First-principles data

r2SCAN run on FeCaO₂Br (space group C2/m) finished: mean interatomic distance between bromine and its 4 nearest neighbouring atoms = 3.034 Å